First-principles data

- trirutile-type magnesium ditantalate, gold substitutional on magnesium (Au_Mg), site fraction 1/4: AK13 net spin moment of the cell 0.999 μB, largest spin moment on one atom 0.542 μB
- IrLiO6Sr3 [R-3c], cobalt substitutional on iridium (Co_Ir), site fraction 1/4: DFT (r2SCAN) (remark: doubtful: the run may have ended in a false, metastable or unconverged electronic or spin state) mean distance from the doped site to its 6 nearest neighbours 1.940 Å
- Fe2Ge [P-62m]: DFT (r2SCAN) net moment 1.48 μB/atom
- Sn5Ge2Si5 [P3m1], neutral Ge-on-Sn antisite (site 4 of 5), 36-atom cell: DFT (PBEsol) density of states within about 0.4 eV of the Fermi level 0.115 states/eV per atom
- Au4Pd3Ti2 [C2/m]: mBEEF density of states within about 0.4 eV of the Fermi level 0.467 states/eV per atom
- BiCdSb [P3m1], (11-20) surface, film thickness 8.5 Å: hybrid DFT (HSE06) (remark: doubtful: it includes the strain energy of another functional's geometry) surface energy 0.21 J/m2
- Ir2SnU2 [P4/mbm], indium substitutional on tin (In_Sn), x_In = 16.7%: DFT (PBEsol) lattice constant a 7.582 Å, lattice constant c 3.485 Å, mean distance from the doped site to its 14 nearest neighbours 3.231 Å, change in volume per atom -0.062 %
- Al4Ge2Mg2Rh [C2/m]: HSE12s density of states within about 0.4 eV of the Fermi level 0.189 states/eV per atom